formula, case, method, remark, result
"monoclinic HfO2(001) after fluorination, with 7.6 F atoms/nm² in bridge sites", "C atom (bonded to 3 H and C; one of 2 alike) of intact adsorbed Ru(EtCp)2, areal coverage of 0.95 per square nanometer", HSE06 ΔSCF on r²SCAN+rVV10 geometries, "its lab check passed, but had no case like this; one of several forms of this termination; the surface is metastable, as it has a lower form", "E_B(C 1s) (adsorbate-free surface E_vac = 0, calibrated to one experimental line) 289.93 eV"
"Ru(0001), with a quarter layer of O in hcp hollows (2×2)", "C atom (in C13H17HfO; bonded to 3 C and Hf; one of 2 alike) of reacted Hf(MeCp)2Me(OMe) (split into C13H17HfO (on O) and CH3 (on Ru)), coverage 0.57 per nm²", PBEsol ΔSCF on r²SCAN+rVV10 geometries, "its lab check passed, but had no case like this; other products may be lower", "C 1s BE (vs. E_F, one-point calibration to experiment) 284.77 eV"
pristine TiN (100) facet, "C atom (in C4H13N2Si; bonded to 3 H and N; one of 4 alike) of the adsorbed product of the step SiH(NMe2)3 → SiH(NMe2)2* + NMe2*, areal coverage of 0.86 per square nanometer", PBEsol ΔSCF on r²SCAN+rVV10 geometries, "its lab check passed, but had no case like this; the program warned about the relaxation's electronic state; the product may have lower forms; the hole is probably overscreened in this small cell; a charge-transfer final state, so the main line may lie higher", "C 1s BE (vs. E_F, one-point calibration to experiment) 286.64 eV"
(0001) surface of β-Si3N4 with NH2 and NH coverages of 6.0 and 6.0 nm⁻², "C atom (in a molecule with no bond to the surface; bonded to 3 C and Ru; one of 2 alike) of intact adsorbed Ru(EtCp)2, areal coverage of 0.67 per square nanometer", HSE06 ΔSCF on r²SCAN+rVV10 geometries, "its lab check passed, but had no case like this", "E_B(C 1s) (adsorbate-free surface E_vac = 0, calibrated to one experimental line) 289.19 eV"